According to LAK on r²SCAN geometries, an O vacancy holding two H (charge +1; with a neutral H atom or a hole on O) in amorphous InGaZnO4 (remark: not checked against measurements; a learned potential made the glass; such forms are almost never the stable ones; some sites aren't minima in HSE06; most sites ionize in HSE06) has a site-averaged root-mean-square width of the overall ESR hyperfine envelope from In, Ga and H nuclei (5 sites) of 17.7 mT, a square root of the second central moment of the full In, Ga and H EPR hyperfine pattern, minimum over 5 sites of 15.5 mT, a maximum standard deviation of the full EPR spectrum due to In, Ga and H hyperfine coupling among 5 sites of 22.0 mT and a 1σ variation in the total rms hyperfine broadening of the ESR spectrum by In, Ga and H nuclei over 5 sites of 2.9 mT.
At the HSE06 on r²SCAN geometries level, an O vacancy holding one H (charge 0; as H on metal; the missing O was bonded to 3 Ga; nearest metals Ga at 1.8 Å, Ga at 1.9 Å, Ga at 2.1 Å, Ga at 3.1 Å and Ga at 3.3 Å) in amorphous Ga₂O₃ (remark: not checked against measurements; a learned potential made the glass; this form is never the stable one in HSE06) shows a second-moment width √M2 of the full In, Ga and H ESR hyperfine envelope of 106.7 mT, a standard deviation σ of the entire In, Ga and H hyperfine pattern in ESR after removing the nucleus with the largest contribution of 47.7 mT and a participation ratio (PR) of the spin density as a fraction of a roughly 180-atom cell of 0.039.